First-principles data

CaPdCd2 [Pnma] (r2SCAN structure, axes c < a < b) was studied in LAK, where its average Fermi velocity equals 6.06 ×10⁵ m/s.